When an O atom (bonded to 2 Ga and 1 Zn; 3.11 Å from the defect) at an O vacancy holding one H (charge -1; as H on metal; the missing O was bonded to 1 Ga and 2 Zn; nearest metals Zn at 1.3 Å, Zn at 1.6 Å, Ga at 1.7 Å, In at 3.1 Å and Zn at 3.5 Å) in amorphous InGaZnO4 with a low mass density of 5.24 g cm⁻³ is calculated with HSE06 on r2SCAN geometries (remark: such values missed their lab check; a learned potential made the glass; metals trap two of the electrons, and in HSE06 such forms are almost never as stable as charge +1), the ¹⁷O C_Q is 3.87 MHz.